Simulation summary

product complex of the gas-phase protolysis NiCp(NO) + HCOOH → Ni(HCOO)(NO) + CpH, singlet spin state; ωB97X-D3(BJ) (remark: spin-contaminated); length of the Ni–C bond that is cleaved in the reaction: 2.30 Å; bond order (Mayer) of the Ni–C bond broken on going from reactants to products: 0.59; length of the H–O bond that is cleaved in the reaction: 2.57 Å; bond order (Mayer) of the H–O bond broken on going from reactants to products: 0.00; Ni–O separation for the bond created by the reaction: 2.07 Å; Ni-O Mayer bond order (bond formed by the reaction): 0.82
intermediate of the gas-phase ligand exchange NiCp(NO) + AlH3 → NiH(NO) + AlH2Cp, spin multiplicity 1, containing both the breaking and the forming bonds; ωB97X-D3(BJ) (remark: spin-contaminated); length of the Ni–C bond that is cleaved in the reaction: 2.11 Å; bond order (Mayer) of the Ni–C bond broken on going from reactants to products: 0.83; length of the Al–H bond that is cleaved in the reaction: 1.69 Å; bond order (Mayer) of the Al–H bond broken on going from reactants to products: 0.52; Ni–H separation for the bond created by the reaction: 1.60 Å; Ni-H Mayer bond order (bond formed by the reaction): 0.46